Simulation summary

- Al(N(CH3)2)2(ad) → Al(N(CH3)2)(ad) + N(CH3)2(ad) on RuAl(110) (Al/Ru-terminated): rev-vdW-DF2 transition-state Al–N bond length for the bond being broken 2.29 Å, absolute value of the transition-state imaginary frequency, frozen slab 123 1/cm, net Bader charge of the adsorbate at the transition state 0.44 e, ZPE(TS) − ZPE(reactant state) 0.01 eV
- reaction Al(N(CH3)2)(iPr-amd)* → Al(iPr-amd)* + N(CH3)2* on Al-terminated Ni2Al3(10-11), iPr-amd: N,N'-diisopropylacetamidinate: rev-vdW-DF2 transition-state Al–N bond length for the bond being broken 2.52 Å, absolute value of the transition-state imaginary frequency, frozen slab 91 1/cm, net Bader charge of the adsorbate at the transition state -2.32 e, ZPE(TS) − ZPE(reactant state) -0.03 eV